{"compound": "monocation [La(SO4)(H2O)8]⁺ in water solution", "system": "capped square antiprismatic, singlet, ligand bound by 1 sulfuryl O; ligand, in any protonation state: sulfate", "method": "ωB97M-V/SMD//B3LYP-D4 with no outer waters", "HOMO energy [eV]": -9.874, "LUMO energy (may be a diffuse state) [eV]": 0.319, "continuum solvation energy [kJ/mol]": -649.0, "dipole moment (about the center of mass) [D]": 30.30}
{"compound": "the gas-phase insertion BBr3 + SiHCl → BBr2SiHBrCl", "method": "ωB97X-D3(BJ)", "B-Br distance (reacting bond in the first reactant) [Å]": 1.89, "B-Br Mayer bond order (reacting bond in the first reactant)": 1.38, "Hirshfeld charge on the B in the first reactant [e]": 0.09}
{"compound": "amorphous oxide of Ga and Zn in the atomic ratio 5:1", "system": "10 O atoms (those within 4 Å of the defect) at an O vacancy (charge +2; the missing O was bonded to 3 Ga and 1 Zn; nearest metals Zn at 2.3 Å, Ga at 2.4 Å, Ga at 2.5 Å, Ga at 2.6 Å and Ga at 3.2 Å)", "method": "r2SCAN", "remark": "not checked against measurements; a learned potential made the glass; includes a lasting rearrangement of the glass; without the cell's charged background, about 0.2 eV higher per unit of positive charge", "mean initial-state O 1s binding-energy shift (relative to the same atoms without the defect) [eV]": 0.17}
{"compound": "Mo_i in amorphous CaMgSi2O6", "system": "defect charge +3, energetically preferred site of each cell, arithmetic mean over cells", "method": "r2SCAN", "remark": "a learned potential made the glass", "Bader charge of Mo [e]": 1.92, "net spin moment [μB]": 3}
{"compound": "bare Ge(100), with buckled dimers (p(2×2))", "system": "C atom (bonded to 3 H and C; one of 2 alike) of intact adsorbed Ru(EtCp)2, coverage 0.78 per nm²", "method": "r2SCAN+rVV10", "remark": "partly dissociated, with a bond stretched by over 18%", "bond length C-H [Å]": 1.09, "bond length C-C [Å]": 1.52, "height above the adsorbate-free surface's top heavy atom [Å]": 2.7}
{"compound": "amorphous oxide of In and Zn in the atomic ratio 1:2", "system": "O atom (bonded to 1 In and 3 Zn; 3.33 Å from the defect) at interstitial H (charge -1; as H on metal; nearest metals In at 1.9 Å, In at 2.0 Å, Zn at 2.8 Å, In at 2.9 Å and Zn at 3.1 Å)", "method": "HSE06 on r2SCAN geometries", "remark": "such values missed their lab check; a learned potential made the glass; usually not the lowest form at this charge; the sign means little, as η is near 1", "quadrupole coupling C_Q of ¹⁷O [MHz]": -2.34}
{"compound": "β-Si3N4", "space_group": "P63/m", "system": "Hf on Si's site next to interstitial O, charge -1, spin 1/2, about C1 symmetry", "method": "r2SCAN on HSE06 geometries", "remark": "this charge is never the stable one", "net spin on all the Hf atoms [electrons]": -0.01, "net spin on all the N atoms [electrons]": 0.55, "net spin on all the O atoms [electrons]": 0.47, "net spin on all the Si atoms [electrons]": 0.00}
{"compound": "the reaction 1/3 Ru3(CO)12(g) + 3/2 AlH(CH3)2(g) → RuAl(s) + 1/2 Al(CH3)3(g) + 4 CO(g) + 3/2 CH4(g)", "method": "r2SCAN+rVV10//rev-vdW-DF2", "remark": "this method missed its lab check, putting depositions too far uphill", "electronic reaction energy [eV]": 0.19, "reaction free energy with each gas at 1 bar (200 °C) [eV]": -2.42, "reaction free energy with each gas at 1 bar (300 °C) [eV]": -2.95, "reaction free energy with each gas at 1 bar (400 °C) [eV]": -3.46}
{"compound": "gaseous Ru(PF3)5", "system": "name: pentakis(trifluorophosphine)ruthenium", "method": "G0W0@ωB97X-D3(BJ)//ωB97X-D3(BJ)", "remark": "not checked against measurements", "binding energy of occupied level 19 (counted from the highest, with levels of like energy grouped) [eV]": 23.1, "binding energy of occupied level 20 (counted from the highest, with levels of like energy grouped) [eV]": 23.2, "binding energy of occupied level 21 (counted from the highest, with levels of like energy grouped) [eV]": 38.6, "binding energy of occupied level 22 (counted from the highest, with levels of like energy grouped) [eV]": 40.1}
{"compound": "ZnSnO3 (amorphous)", "system": "reaction Zn-O + H2O → Zn-OH + H-O of one molecule with one Zn-O bond, at one 2 Å bond picked for a low transition state, with the attacked Zn bonded to 4 O, and the leaving O to 2 Zn and 1 Sn at angles of 97° and 125° to the bond, at the transition state", "method": "r2SCAN+rVV10", "remark": "a learned potential made the glass; other bonds change too", "imaginary wavenumber with the rest of the glass held still [cm-1]": 47, "distance from the attacked Zn to the leaving O [Å]": 2.48, "distance from the attacked Zn to the molecule's O [Å]": 2.07, "distance from the molecule's O to the transferred H [Å]": 1.08, "distance from the leaving O to the transferred H [Å]": 1.35}
{"compound": "Rh", "space_group": "Fm-3m", "system": "randomly placed Sb atoms on Rh sites, 2.9 per 100 lattice sites", "method": "r2SCAN on PBEsol geometries", "density of states at the Fermi level [states/(eV atom)]": 1.2}
{"compound": "hydroxylated α-cristobalite SiO2(101) with 4.9 single silanols per nm²", "system": "reaction O-AlMeCl* + OH → O-AlMe(OH)* + Cl (ligand's substitution by a radical; following O-H* + AlMe2Cl → O-AlMeCl* + CH4; the grafted Al is bonded to one O and one OH of the surface), 1.63 nm² slab cell", "method": "r2SCAN+rVV10", "zero-point correction to the reaction energy (from the separated reactants to the separated products) [eV]": 0.11}
{"compound": "gaseous Si(vinyl)Cl2", "system": "name: dichloro(vinyl)silicon", "method": "binary-encounter-Bethe (BEB) theory on G0W0 levels//ωB97X-D3(BJ)", "remark": "not checked against measurements", "electron energy at the peak of the ionization cross section [eV]": 67}
{"compound": "gas-phase dissociative electron attachment e⁻ + Pd(OH)(hfac) → Pd(hfac)⁻ + OH", "system": "hfac: hexafluoroacetylacetonato", "method": "r2SCAN-D4//ωB97X-D3(BJ)", "remark": "not checked against measurements", "thermochemical threshold energy at 0 K [eV]": 0.89}
{"compound": "protolytic ligand exchange Ta(N(CH3)2)5 + HI → Ta(N(CH3)2)4I + HN(CH3)2 in the gas phase", "method": "PW6B95-D3(BJ)//ωB97X-D3(BJ)", "remark": "the same calculation in ωB97M-V missed its lab check on transition metals' reaction enthalpies", "reaction enthalpy at 298 K [kJ/mol]": -93.7}
{"compound": "hexagonal titanium(11-20) surface", "space_group": "P63/mmc, #194", "system": "16.1 Å thick slab, relaxed (1×1) surface, cleaved between atomic layers 1.47 Å apart", "lab value": "Ti (hcp, P63/mmc): work function 4.33 eV", "method": "r2SCAN", "remark": "a lower magnetic state may have been missed; in r2SCAN the structure is unstable, or nearly so, even before it's strained; r2SCAN probably overstates the clean faces' magnetism", "work function [eV]": 3.2}